Crystal  Space group  Case  Theory  Remark  Result
amorphous SiO₂ with an OH coverage of 4.1 nm⁻²  -  etch step (*O)3SiF + H2O(g) → (*O)2SiF(OH) + *OH (H2O breaking the Si-O back bond), initial bond lengths at one Si site: Si–F 1.58 Å, Si–O 1.60, 1.61, 1.64 Å, cell area 1.45 nm²  transition-state theory on r2SCAN+rVV10  this method missed its lab check on barriers; a higher saddle may lie on the way; one patch of a glass that a learned potential made; one site of one small amorphous model; the reference surface relaxed to a lower form; the surface is metastable, as it has a lower form  log10(rate/s⁻¹) per free site, from the gas at 1 Torr and 25 °C -9.5; log10(rate/s⁻¹) per free site, from the gas at 1 Torr and 250 °C -4.9; log10(rate/s⁻¹) per free site, from the gas at 1 Torr and 600 °C -2.3; lg(k/s⁻¹) at 25 °C, reactant already adsorbed -9.5; lg(k/s⁻¹) at 250 °C, reactant already adsorbed -0.3; lg(k/s⁻¹) at 600 °C, reactant already adsorbed 4.5
short-circuited Pt(001)/PbTiO₃(001)/Pt(001) capacitor with a tetragonal P4mm film  -  ferroelectric thickness 17 cation layers, PbO terminal planes, -3% strain along both in-plane axes, fcc platinum contacts strained to match the film, ideally abrupt interfaces, one domain  spin-polarized r2SCAN+rVV10 on geometries relaxed without spin  the same calculation in HSE06 missed its lab check  electron injection barrier at the electrode from which the polarization points away 1.71 eV; n-type SBH (polarization into the interface) 0.91 eV; hole SBH at the interface on the tail side of the polarization vector 0.38 eV; p-type Schottky barrier with polarisation pointing towards the interface 1.17 eV
pristine RuAl (110) facet  -  Cl atom (in Cl4Mo; bonded to Mo, and to Al and Ru of the surface) of reacted MoCl5 (split into Cl4Mo (on Al and Ru) and Cl (on Al and Ru)), at a coverage of 1.00/nm²  r2SCAN+rVV10  other products may be lower  d(Cl–Mo) 2.53 angstrom; interatomic distance of the Cl-Al bond (adsorbate to substrate) 2.52 angstrom; interatomic distance of the Cl-Ru bond (adsorbate to substrate) 2.77 angstrom; z coordinate relative to the highest non-hydrogen atom of the slab without adsorbate 2.3 angstrom
the reaction CoCp2(g) + AlI3(g) + 5 H2(g) → CoAl(s) + 2 CH3CHCH2(g) + 2 C2H4(g) + 3/2 I2(g)  -  -  RPBE//rev-vdW-DF2  this method missed its lab check, putting depositions too far uphill  reaction energy (electronic) -0.98 eV; free energy change of the reaction at 200 °C, 1 bar of each gas 0.21 eV; free energy change of the reaction at 300 °C, 1 bar of each gas 0.28 eV; free energy change of the reaction at 400 °C, 1 bar of each gas 0.38 eV
gas-phase dissociative ionization e⁻ + SiMe(NH2)2 → SiMe(NH2)⁺ + NH2 + 2 e⁻  -  -  r2SCAN-D4//ωB97X-D3(BJ)  not checked against measurements  thermochemical reaction threshold ΔE(0 K) 10.56 eV
CH₃N adspecies on the Si-terminated (011) surface of PtSi (cell axes b < a < c)  -  -  rev-vdW-DF2  the surface itself rearranges  nearest surface Si distance from adsorbate N 1.74 angstrom; carbon–hydrogen bond length in the adsorbate 1.10 angstrom; carbon–nitrogen bond length in the adsorbate 1.45 angstrom
Ti  P6₃/mmc  vacancy-mediated migration of Si, replacing titanium, with a titanium-site vacancy as its partner  PBEsol on r2SCAN geometries  the same calculation in r2SCAN missed its lab check on differences between solutes  intrinsic diffusion activation energy (equilibrium vacancies) 3.29 eV; activation energy of diffusion at a fixed vacancy concentration 1.07 eV
polar Pca2₁ ZrO₂ with cation-site Al and anion-site F fractions of 6.25% and 3.12% respectively  -  cell relaxed to zero stress, single Zr₃₀Al₂O₆₂F₂ SQS, all units switched together through Pbcm, oxygen penetrating the cation planes  r2SCAN+rVV10  this method missed its lab check; real films switch at far lower fields  ideal coercive field from the steepest point of the switching energy profile, forward 13.2 MV/cm; intrinsic coercive field from the maximum slope of the switching path, backward 11.2 MV/cm
clean molybdenum (110) surface  -  reaction [C5H7O2]* + Mo(NtBu)2(NMe2)2 → NMe2* + [C5H7O2]Mo(NtBu)2(NMe2)* (Mo(NtBu)2(NMe2)2 = bis(tert-butylimido)bis(dimethylamido)molybdenum) at a full inhibitor layer of acetylacetone (enol) (bound by Hacac → C5H7O2* + ½ H2; 3.3 per nm²), 1.54 nm² supercell, gas pressure 10 Pa  transition-state theory on optB88-vdW//r2SCAN+rVV10  not checked against measurements; from a constrained structure, not a true saddle; the final products' energy is unknown; with estimated vibrations  log10 of the site-normalised net rate (s⁻¹) at 150 °C, parallel reactions not considered -49.2; log10 of the site-normalised net rate (s⁻¹) at 250 °C, parallel reactions not considered -41.0; log10 of the site-normalised net rate (s⁻¹) at 350 °C, parallel reactions not considered -35.5
Ru(0001)-p(2×2)-O (θ = 1/4, hcp sites)  -  C atom (bonded to 2 H, N and C; C-N 1.48 Å, C-C 1.54 Å) of intact adsorbed trimethyl(pyrrolidino)silane, at a coverage of 0.99/nm²  PBEsol ΔSCF on r2SCAN+rVV10 geometries  its lab check passed, but had no case like this; the hole is probably overscreened in this small cell  C 1s core-level binding energy (CLBE, Fermi-level reference, aligned to one measured peak) 285.44 eV
adsorbate-free Ir(111)  -  Cl atom (bonded to Mo, and to Ir of the surface; Cl-Mo 2.82 Å, Cl-surface Ir 2.36 Å) of intact adsorbed MoOCl4, at a coverage of 0.98/nm²  r2SCAN on r2SCAN+rVV10 geometries  partly dissociated, with a bond stretched by over 18%; at best metastable, as a reacted form is lower  ground-state q_Bader(Cl) -0.45 e; Bader charge on core-ionised Cl, counting the hole's positive charge 0.01 e; adsorbate Bader electron gain in the core-hole state (overstates charge transfer) 0.68
reaction InCl(PH₃)(g) + e⁻ → In(PH₃)⁻(g) + Cl(g)  -  -  PBE0-D3(BJ)//ωB97X-D3(BJ)  not checked against measurements  thermochemical reaction threshold ΔE(0 K) 3.99 eV
gas-phase ion-pair formation e⁻ + InMe(NHMe) → InMe⁻ + NHMe⁺ (rearranged) + e⁻  -  -  PBE0-D3(BJ)//ωB97X-D3(BJ)  not checked against measurements  thermochemical reaction threshold ΔE(0 K) 7.16 eV
wurtzite AlN  -  V_{Al} defect, charge 0, spin 3/2, about C3v symmetry, nucleus: Al with 4 N at 1.86 to 1.91 Å, 3.13 Å from the atom with the most spin, mean of 3 alike  r2SCAN on HSE06 geometries  -  e²qQ/h of ²⁷Al 4.01 MHz; spin density integrated over the atom's Voronoi cell -0.002 electrons
cyclopentadienyl overlayer on NiSi₂(111) (Si-terminated)  -  A = 1.15 nm²  optB88-vdW//rev-vdW-DF2  not checked against measurements  average formation energy per adsorbate at a coverage of 0.9 nm⁻², relative to gas-phase CH₄ and H₂ 5.10 eV; average formation energy per adsorbate at a coverage of 1.7 nm⁻², relative to gas-phase CH₄ and H₂ 5.18 eV; average formation energy per adsorbate at a coverage of 2.6 nm⁻², relative to gas-phase CH₄ and H₂ 5.31 eV; average formation energy per adsorbate at a coverage of 3.5 nm⁻², relative to gas-phase CH₄ and H₂ 5.38 eV; average formation energy per adsorbate at a coverage of 4.3 nm⁻², relative to gas-phase CH₄ and H₂ 5.58 eV; average formation energy per adsorbate at a coverage of 5.2 nm⁻², relative to gas-phase CH₄ and H₂ 5.65 eV
Rh_i in amorphous SiO₂  -  q = +3, EF = Eg/2 above the VBM, average of the lowest-energy sites of all cells  PBEsol on r2SCAN geometries  not checked against measurements; a learned potential made the glass; this method may prefer other sites  solution energy referenced to bulk Rh 10.30 eV; solution energy relative to a free Rh atom 3.63 eV
Pd  Fm-3m  in shear on (111) along [1-10], other stresses relaxed  GGA-PBEsol  not checked against measurements  critical engineering shear strain at the stress peak 16.5 %
the gas-phase dissociative electron attachment e⁻ + CFClBrI → CFClI + Br⁻  -  -  PBE0-D3(BJ)//ωB97X-D3(BJ)  not checked against measurements  thermochemical reaction threshold ΔE(0 K) -0.87 eV
gas-phase reaction AsH2(NiPr2) → AsH2(NHiPr) + propene  -  -  ωB97M(2)//PBE0-D3(BJ)  not checked against measurements  enthalpy of reaction at 298 K 64.1 kJ mol⁻¹
SiH3 adsorbed on Ni/Si-terminated NiSi(111) precovered with 2.6 Si per nm²  -  1.16 nm² cell  rev-vdW-DF2  -  q_Bader(ads) 0.13 e; ΔΦ (after minus before adsorption) -0.11 eV; largest harmonic frequency of the adsorbed species 2156 1/cm
CH₂* dissociation to CH* + H* over the hexagonal MoSi₂(101̄1) surface with Si termination  -  -  RPBE//rev-vdW-DF2  not checked against measurements  ΔE_rxn (species adsorbed separately) 0.36 eV
NH₃(a) → NH₂(a) + H(a) on the Al-terminated (110) face of Al₃Ta  -  -  RPBE//rev-vdW-DF2  -  energy barrier for the surface reaction from the adsorbed initial state 1.30 eV; apparent activation barrier, referenced to the gas-phase reactant 0.75 eV
amorphous Al₂O₃ with 7.2 OH/nm²  -  reaction PhSH → SPh* + H* (by S-H scission; PhSH = benzenethiol), supercell area of 1.11 nm²  rev-vdW-DF2//r2SCAN+rVV10  r2SCAN+rVV10 missed its lab check on barriers; one patch of a glass that a learned potential made; the slab has a lower form  Ea from the adsorbed state 0.70 eV; ΔE‡ relative to the separated reactants -0.27 eV
hydroxylated (001) surface of monoclinic HfO₂, bearing 7.6 bridging OH groups per square nanometre  -  reaction O-H* + SiMe3(NMe2) → O-SiMe3* + HNMe2 (first ligand exchange), surface supercell of 1.06 nm²  r2SCAN+rVV10  -  interatomic distance of the newly created Si-O bond in the reaction product 1.66 angstrom
dissociative attachment process e + TiCl(OH) → Cl⁻ + Ti(OH) in the gas phase  -  -  r2SCAN-D4//ωB97X-D3(BJ)  not checked against measurements; a ground state's spin is unsure  thermochemical reaction threshold ΔE(0 K) 1.62 eV
gas-phase reaction IrHBr2 → IrBr + HBr  -  -  transition-state theory on ωB97M-V//PBE0-D3(BJ)  not checked against measurements; the saddle lies below the separated products; spin-orbit coupling is treated only roughly  log10 of the first-order rate coefficient at the high-pressure limit, in s⁻¹, at 200 °C -9.3; log10 of the first-order rate coefficient at the high-pressure limit, in s⁻¹, at 300 °C -4.8; log10 of the first-order rate coefficient at the high-pressure limit, in s⁻¹, at 400 °C -1.7
ZnO:Hf (P6₃mc) with [Hf] = 8.8×10²⁰ cm⁻³ (2.08% of Zn sites)  -  regularly spaced neutral dopants, constrained to the pristine r2SCAN cell, no SO coupling  r²SCAN  the same calculation in HSE06 missed its lab check  EF − EV 2.646 eV; increase in the optical gap ΔEg,opt 1.591 eV; m*_opt (electrons) 0.528 m_0; unscreened Drude plasma energy 2.15 eV
lithium- and zirconium-codoped wurtzite GaN, with 4.17% and 8.33% of cation sites occupied, respectively  -  fully relaxed Ga₄₂Zr₄Li₂N₄₈ supercell, one special quasi-random structure  DFT-LDA  the same calculation in r2SCAN+rVV10 missed its lab check  ordinary component of the high-frequency dielectric tensor, E ⊥ c 5.97; ε∞ parallel to c 6.17
gas-phase dissociative ionization e⁻ + ZrEtCl → ZrCl⁺ + C2H5 + 2 e⁻  -  -  CCSD(T)//ωB97X-D3(BJ)  not checked against measurements; a ground state's spin is unsure  thermochemical reaction threshold ΔE(0 K) 9.56 eV
amorphous In-Ga-Zn oxide (In:Ga:Zn = 3:1:1)  -  In atom (bonded to 5 O; 2.99 Å from the defect) at interstitial H (charge -1; as a hydroxyl; nearest metals Ga at 2.5 Å, In at 2.7 Å, In at 3.0 Å, In at 3.0 Å and In at 3.3 Å)  r²SCAN  not checked against measurements; a learned potential made the glass; it may ionize in a larger cell; metals trap two of the electrons, and in HSE06 such forms are almost never as stable as charge +1; includes a lasting rearrangement of the glass; without the cell's charged background, about 0.2 eV higher per unit of positive charge; with the core hole its sign may differ  initial-state chemical shift of the In 1s binding energy from its mean in the defect-free film 0.07 eV; initial-state In 1s core-level binding energy shift relative to the same atom in the defect-free structure -0.27 eV
amorphous In-Ga-Zn oxide (In:Ga:Zn = 1:1:2)  -  metal with a share of the trapped electrons at interstitial H (charge -1; with two electrons trapped on metals)  HSE06 on r2SCAN geometries  such values missed their lab check, which had only other elements; a learned potential made the glass; some sites may ionize in a larger cell; some sites aren't minima in HSE06; most sites include a lasting rearrangement of the glass; most sites are probably less stable than at charge +1  ¹¹⁵In C_Q magnitude (mean of 20 In sites) 317 MHz; smallest absolute ¹¹⁵In quadrupole coupling constant C_Q among 20 sites where the atom is In 106 MHz; max abs(C_Q) for ¹¹⁵In over 20 sites where that atom is In 438 MHz; ¹¹⁵In NQCC (C_Q) magnitude scatter (1σ, N = 20 In sites) 100 MHz; average absolute ¹¹⁵In quadrupole coupling constant C_Q for the 8 sites where In is bonded to 3 O 348 MHz; average absolute ¹¹⁵In quadrupole coupling constant C_Q for the 9 sites where In is bonded to 4 O 330 MHz
SrNiIn4  Cmcm  r2SCAN structure, axes a < c < b  HSE06 + Boltzmann transport with a constant mean free path  not checked against measurements  Δρ⊥/ρ0 (orbital, averaged over three axes, Bλ = 100 T·nm) 3.7 %; Δρ⊥/ρ0 (orbital, averaged over three axes, Bλ = 1000 T·nm) 72 %; relative resistivity change from orbital motion in a longitudinal magnetic field, averaged over three axes at Bℓ = 100 T nm 1.5 %; relative resistivity change from orbital motion in a longitudinal magnetic field, averaged over three axes at Bℓ = 1000 T nm 21 %